DFT results

We ran r²SCAN+rVV10 on SiPh(OMe)3 adsorbed on bare TiN(100) (coverage 0.56 per nm², intact) (remark: this method missed its lab check) and found that its ΔE_ads (negative means binding) is -2.06 eV.